Manganese impurity atoms dissolved in RhSi (space group Pnma, No. 62) (chemical potentials bounded by the elemental phases or spontaneous vacancy formation, competing compounds not considered) was studied in RPBE on r²SCAN geometries (remark: not checked against measurements), where its activation energy for interstitial diffusion at equilibrium under Rh-rich conditions, referenced to the most stable site equals 2.74 eV and its activation energy for interstitial diffusion at equilibrium under Si-rich conditions, referenced to the most stable site equals 3.78 eV. Ti in place of an interfacial Al atom in the Al₃Sc(111)/Ru(0001) coincidence cell (one solute atom per 0.87 nm², with Ru strained 2.7% and 2.7% to fit a 3:13 surface-cell match at 16.1° rotation) was studied in DFT-PBEsol (remark: the same calculation in r2SCAN missed its lab check; an idealized interface, with no sites tried inside the Ru; the conductor would break within itself first), where its free-surface minus interface segregation energy per solute atom (Rice-Wang, negative = embrittling), with the solute on the Al₃Sc fracture surface equals 0.62 eV. An ordered monolayer of the thiol C6H5F9S (R-SH → RS* + ½ H2, R = 1H,1H,2H,2H-perfluorohexyl) on bare Pt(111) surface (coverage 2.5 molecules nm⁻², 1 per surface cell) was studied in rev-vdW-DF2 (remark: not checked against measurements), where its reaction energy per molecule relative to the uncoated surface and gas-phase molecules (negative = favorable) equals -2.11 eV, its grafting energy per unit area from the vapour onto the ungrafted surface (negative = favourable) equals -5.3 eV/nm² and its work function of the bare surface equals 5.99 eV. a polar-face SiO₂/4H-SiC structure with one C atom near the interface replaced by O (4H-SiC(000-1)/a-SiO₂, C face, interface 2, 0.1 Å into a-SiO₂, site coordinated by 4 Si) was studied in DFT-HSE06 (remark: one site in one model; this method missed its lab check), where its Fermi level above the 4H-SiC VBM at which charge states +2 and +1 have equal formation energy equals 1.70 eV, its +2/+1 ionization level below the CBM of 4H-SiC equals 1.43 eV, its (+2/+1) charge transition level above the a-SiO₂ VBM equals 4.04 eV, its trap depth below the conduction band of amorphous SiO₂, +2/+1 transition equals 3.43 eV, its Fermi level above the 4H-SiC VBM at which charge states +1 and 0 have equal formation energy equals 1.83 eV and its +1/0 ionization level below the CBM of 4H-SiC equals 1.31 eV. Within DFT-r2SCAN, an O atom (of a hydroxyl; neighbours Ga at 1.87 Å (which has 4 O), Zn at 2.02 Å (4 O); H at 0.970 Å; 0.97 Å from the defect) at interstitial H (charge +1; as a hydroxyl; nearest metals Ga at 2.5 Å, Zn at 2.5 Å, Zn at 2.6 Å, In at 2.8 Å and Ga at 3.0 Å) in amorphous In-Ga-Zn oxide (In:Ga:Zn = 1:2:1) (remark: such values missed their lab check; a learned potential made the glass; the sign means little, as η is near 1) is found to have an electric quadrupole coupling constant C_Q of the O-17 nucleus of 7.16 MHz and a quadrupolar asymmetry of 0.97. I trapped at a vacancy of Ru in RuSi (space group Pm-3m) (I next to 8 Si and 6 Ru, including the vacancy's formation, I taken from HI with release of H2, removed Ru referred to the pure element) was studied in RPBE on rescaled r²SCAN geometries (remark: not checked against measurements), where its solution energy E_sol excluding zero-point energy equals 8.70 eV and its solution energy with zero-point vibrational energy (ZPVE) evaluated at the r2SCAN level equals 8.71 eV. gaseous Se(OH)(OtBu)⁻ (doublet, anion of: (tert-butoxo)(hydroxo)selenium) was studied in ωB97X-D3(BJ), where its net Hirshfeld charge on the Se atom equals -0.12 e, its Hirshfeld charge of the hydroxo ligand equals -0.36 e, its Hirshfeld partial charge of the tert-butoxo ligand equals -0.52 e, its Se Hirshfeld spin population equals 0.69, its OH ligand Hirshfeld spin population equals 0.15 and its spin population on t-BuO (Hirshfeld) equals 0.17. Within PBEsol on HSE06 geometries, a defect pair of substitutional Be on the Si site and substitutional F on the C site (BeSi–FC) in 4H-SiC (4H polytype, charge 0, spin 1/2, on the hexagonal site of Si and the quasi-cubic site of C, about C1 symmetry, nucleus: Si with 4 C at 1.88 to 1.89 Å, 2.91 Å from the atom with the most spin) (remark: this charge is never the stable one) is found to have a net spin within the atom's Voronoi cell of 0.023 electrons. Within DFT-HSE06, substitutional Ta on the Al site (TaAl) in AlN (charge -1, spin 3/2, about Cs symmetry, nucleus: Al with 4 N at 1.86 to 1.95 Å, 2.93 Å from the atom with the most spin, mean of 2 alike) (remark: sensitive to the k-mesh) is found to have a ²⁷Al nuclear quadrupole coupling constant (NQCC) of -4.86 MHz, a η_EFG of 0.06, a net spin within the atom's Voronoi cell of 0.140 electrons, a spin-up minus spin-down s occupation in the atom's PAW sphere of 0.001 electrons, a p contribution to the site's PAW-sphere spin magnetisation of 0.015 electrons and a d-orbital spin population in the atom's PAW sphere of 0.017 electrons. Within optB88-vdW//rev-vdW-DF2, the reaction AlFI* → AlF* + I* on Al-terminated D023-ZrAl3(110) (remark: this method puts whole depositions too far uphill) is found to have a reaction energy with each species adsorbed separately of 0.13 eV. a vacant Al site near the interface of Si₃N₄ on both polar faces of Al₀.₂₅Ga₀.₇₅N (1.4 Å inside Al₀.₂₅Ga₀.₇₅N from its N-polar (000-1) interface with Si₃N₄ (interface 2), bonded to 4 N) was studied in HISS (remark: one site in one model; includes a wider rearrangement of the stack; the same calculation in HSE06 missed its lab check), where its defect effective U parameter centered on charge state +2 equals -0.26 eV. Within r²SCAN+rVV10, an O atom (in C3CoNO4; bonded to C and Co) of reacted Co(CO)3(NO) (split into C2CoNO3 (on Ir) and CO (on Ir and O)) on (2×2) phase of fcc-site O on Ir(111) at 1/4 ML coverage (adsorbate coverage of 0.98 per nm²) (remark: other products may be lower) is found to have an internuclear distance of the oxygen-carbon bond of 1.25 Å, an internuclear distance of the oxygen-cobalt bond of 1.91 Å and a vertical position with respect to the top non-H surface atom prior to adsorption of 1.7 Å. Within r²SCAN-D4//ωB97X-D3(BJ), the gas-phase abstraction Cu(hfac)(vtms) + CH3 → Cu(Si(CH2)(CH3)2(CHCH2))(hfac) + CH4 (hfac: hexafluoroacetylacetonate, vtms: vinyltrimethylsilane, SiC5H12) (remark: the same calculation in ωB97M-V missed its lab check on transition metals' reaction enthalpies) is found to have a ΔH of reaction at 298 K of -7.3 kJ/mol. An Al atom (bonded to 3 Cl, and to Ge of the surface) of intact adsorbed AlCl3 on pristine p(2×2)-reconstructed Ge(100) with buckled dimers (adsorbate coverage of 0.78 per nm²) was studied in PBEsol ΔSCF on r²SCAN+rVV10 geometries (remark: not checked against measurements), where its ΔBE(Al 2p3/2) vs. gas-phase AlCl₃ (reference Al bonded to 3 Cl) equals -3.54 eV. The reaction O-H* + O-Zr(NMe2)3* → (O)2Zr(NMe2)2* + HNMe2 (later ligand exchange; following O-H* + Zr(NMe2)4 → O-Zr(NMe2)3* + HNMe2; the grafted Zr is bonded to two O of the surface) on m-HfO₂(-111) surface with mixed hydroxylation, 2.3 bridging and 2.3 terminal OH per nm² (1.31 nm² supercell) was studied in r²SCAN+rVV10, where its net charge of the reacting O atom from Bader analysis of the transition state equals -1.32 e, its net charge of the reacting H atom from Bader analysis of the transition state equals 0.57 e, its net charge of the reacting Zr atom from Bader analysis of the transition state equals 2.45 e and its net charge of the reacting N atom from Bader analysis of the transition state equals -1.20 e. a single HCl molecule on free-standing monolayer hexagonal BN with a ten-atom hole made of two fused rings, each of the 8 atoms at its rim capped by one H (after relaxation the defect differs on its two sides, one called upper) was studied in rev-vdW-DF2 on r²SCAN+rVV10 geometries (remark: r2SCAN+rVV10 missed its lab check on the few such cases measured), where its adsorption energy (in its physisorption well on the upper side on the way in, negative if bound) equals -0.241 eV. polar orthorhombic (Pca21) HfO2 with Y on 3.12% of the cation sites and H on 1.56% of the anion sites (stress-free, one quasi-random Hf31YO63H cell, single domain, axis 1 the long one and 3 along the polarization as counted from fluorite) was studied in DFT-PBEsol (remark: not checked against measurements), where its elastic constant C11 equals 385 GPa, its elastic constant C22 equals 393 GPa, its elastic constant C33 equals 384 GPa, its elastic constant C23 equals 130 GPa, its elastic constant C13 equals 118 GPa and its elastic constant C12 equals 151 GPa. Within RPBE ΔSCF on r²SCAN+rVV10 geometries, a Ga atom (in C2H6Ga; bonded to 2 C, and to 2 N of the surface) of the adsorbed product of the step N-H* + GaMe3 → N-GaMe2* + CH4 on TiN(111), with a full layer of NH in the places of the next N (coverage 1.08 per nm²) (remark: not checked against measurements; an idealized termination; the product may have lower forms; the hole is probably overscreened in this small cell) is found to have a work-function-corrected Ga 2p3/2 core-level shift relative to Ga bonded to 3 C in gaseous GaMe3 (adsorbate-free surface Φ added) of -3.66 eV. gaseous SbCl3(SMe2) (name: trichloro(dimethyl sulfide)antimony) was studied in binary-encounter-Bethe (BEB) theory on G0W0 levels//ωB97X-D3(BJ) (remark: this method missed its lab check), where its maximum total electron-impact ionization cross section equals 25.5 Å². Within PBEsol ΔSCF on r²SCAN+rVV10 geometries, an N atom (in C9H17N2Zr; bonded to 2 C and Zr; one of 2 alike) of the adsorbed product of the step O-H* + ZrCp(NMe2)3 → O-Zr(C5H5)(NMe2)2* + HNMe2 on hydroxyl-terminated α-Al₂O₃(0001) at a bridging OH coverage of 15.3 nm⁻² (adsorbate coverage of 0.73 per nm²) (remark: not checked against measurements; the product may have lower forms) is found to have a N 1s core-level shift (CLS) vs. gas-phase CpZr(NMe2)3 N bonded to 2 C and Zr, mean of 3 alike atoms of -1.59 eV. Mn-substituted 3C-SiC (F-43m) at a doping level of 1.5×10²¹ atoms/cm³ (3.12% of C lattice positions) (periodic array of neutral dopants, at the undoped r2SCAN lattice, site symmetry m) was studied in DFT-r2SCAN (remark: not checked against measurements; another form is close in energy, and other methods may prefer it), where its mean linear strain ε_lin if the fixed-cell constraint were released equals 0.338 %, its (Δa/a)/N_dopant equals 2.24 Å3 and its calculated bandgap shift caused solely by the dopants' lattice strain equals 0.007 eV. Within RPBE, ZrSi₂ (space group Cmcm, No. 63) (C49, cell axes c < a < b, [001] tensile loading with transverse stresses relaxed to zero) (remark: past the first instability in r2SCAN) is found to have a true stress σ at a tensile strain of 10% of 15.9 GPa, a true stress σ at a tensile strain of 12.5% of 18.0 GPa, a true stress σ at a tensile strain of 15% of 20.2 GPa, a true stress σ at a tensile strain of 17.5% of 22.2 GPa, a true stress σ at a tensile strain of 20% of 23.6 GPa and a true stress σ at a tensile strain of 22.5% of 24.5 GPa. Within DFT-HSE06, a N3≡Ga• dangling bond near the SiO₂/GaN polar-face interfaces (0.7 Å into the GaN from interface 1, the Ga face, (0001), of GaN against SiO2, total charge 0, reaction: Ga• + HCl → Ga-Cl + H) (remark: one path at one site in one model; the released atom ends up bonded, not free; an end point may not be fully relaxed; not checked against measurements) is found to have a final-state energy relative to the isolated neutral dangling bond and gas-phase HCl of 1.31 eV. Within harmonic transition-state theory on optB88-vdW//rev-vdW-DF2, the reaction Al(Me-amd)I2* → AlI2* + Me-amd* on Al/Cu-terminated η2-CuAl(001) (axes b < c < a) (Me-amd: N,N'-dimethylacetamidinate) (remark: the same calculation in rev-vdW-DF2 missed its lab check on barriers) is found to have a log₁₀ of the forward rate constant kf (s⁻¹) at 200 °C of 6.7, a log₁₀ of the forward rate constant kf (s⁻¹) at 300 °C of 8.0, a log₁₀ of the forward rate constant kf (s⁻¹) at 400 °C of 8.9, a log10(k_rev/s⁻¹) at 300 °C, per site at unit coverages of 9.4 and a log10 of the reactive sticking probability at 300 °C of 0.0. S on C's site next to interstitial C in C (space group Fd-3m) (in its lowest form at each charge) was studied in DFT-HSE06, where its ΔV_rel (q = +1, EF = EV) equals 16.5 Å3, its relaxation volume in charge state +1 with the Fermi level at the conduction band minimum equals 17.3 Å3, its lowest (most negative or least positive) strain derivative of the formation energy among defect orientations, (001) biaxial tension, charge state +1, Fermi level at the valence band maximum equals -1095 meV/%, its max. slope of formation energy vs. (001) biaxial tensile strain across orientational variants of the defect, q = +1, EF = VBM equals -551 meV/%, its strain derivative of the defect formation energy for uniaxial stress along [110] (tensile strain positive), charge state +1, EF at the VBM, minimum over defect orientations equals -569 meV/% and its maximum strain derivative of the defect formation energy over orientations, uniaxial tension along [110], charge state +1, Fermi level at the VBM equals -222 meV/%. Within RPBE, Sn adatom at a close-packed Rh(100) step (remark: the same calculation in r2SCAN+rVV10 missed its lab check on barriers) is found to have an Ea for hopping on the upper terrace of 0.637 eV, a step-edge diffusion barrier (hopping along the step's foot) of 0.446 eV, an Ea for step descent by hopping (initial state at the upper step edge) of 0.913 eV, an additional step-edge barrier for hopping down, taken as descent saddle energy minus terrace saddle energy of 0.350 eV, a step-descent barrier by exchange, from the upper step edge of 1.205 eV and an ESB for descent by exchange (descent transition state relative to terrace transition state) of 0.642 eV. The reaction Si-O + NH3 → Si-NH2 + H-O of one molecule with one Si-O bond in amorphous Hf2Si2O5N2 (at one 1.61 Å bond picked for a low product, with the attacked Si bonded to 3 O and 1 N, and the leaving O to 1 Si and 1 Hf at an angle of 97° to the bond, in the product) was studied in r²SCAN+rVV10 (remark: a learned potential made the glass; other bonds change too), where its attacked-Si Bader charge equals 3.17 e, its atoms-in-molecules (AIM) net charge of the leaving oxygen equals -1.31 e, its Bader charge of the nitrogen from the molecule equals -1.69 e and its atoms-in-molecules (AIM) net charge of the transferred hydrogen equals 0.63 e. Within RPBE//rev-vdW-DF2, Ni(PF₃)₂* → Ni(PF₃)* + PF₃* on the Ni/Si-terminated NiSi(010) surface (b < a < c) is found to have an Ea from the adsorbed reactant of 0.45 eV. A vacancy of Ga next to interstitial H in β-Ga2O3 (space group C2/m) (on the Ga site with 4 O neighbours at a mean 1.84 Å, net spin 2 μB at charge +2 and 1 μB at charge +1) was studied in DFT-HSE06 (remark: the same atoms are lower as another defect; such values missed their lab check), where its relaxation energy in charge state +2, from the equilibrium geometry of charge state +1 equals 1.45 eV and its relaxation energy in charge state +1, from the equilibrium geometry of charge state +2 equals 2.63 eV. Within r²SCAN on r²SCAN+rVV10 geometries, an O atom (in ClMoO2; bonded to Mo, and to Ag of the surface) of the adsorbed product of the step MoO2Cl2 → MoO2Cl* + Cl* on clean Ag(111) surface (adsorbate coverage of 0.87 per nm²) (remark: the product may have lower forms) is found to have a ground-state Bader charge of O of -0.85 e, a Bader charge on core-ionised O, counting the hole's positive charge of -0.63 e and a change in adsorbate Bader electron population from the ground state to the core-hole state (overestimates electron transfer) of 0.89. The 13 O atoms (those within 4 Å of the defect) at interstitial H (charge -1; as H on metal; nearest metals Ga at 1.7 Å, Ga at 1.9 Å, Ga at 2.8 Å, Ga at 2.9 Å and In at 3.3 Å) in a-In–Ga–Zn–O with cation ratio In:Ga:Zn = 3:2:1 was studied in DFT-r2SCAN (remark: not checked against measurements; a learned potential made the glass; usually not the lowest form at this charge; without the cell's charged background, about 0.2 eV higher per unit of positive charge), where its mean O 1s ΔBE (initial state, same atoms, defective minus defect-free) equals -0.13 eV. phosphorus interstitial in amorphous TaB₂ (largest interstitial voids as initial sites, relaxed, arithmetic mean over sites) was studied in DFT-r2SCAN (remark: a learned potential made the glass), where its P Bader charge at the local minimum equals -0.92 e, its atoms-in-molecules (AIM) volume of P at its stable site equals 14.6 Å3, its P magnetic moment at the energy minimum equals 0 Bohr magnetons and its nearest-neighbor distance of P in the relaxed structure equals 1.93 Å.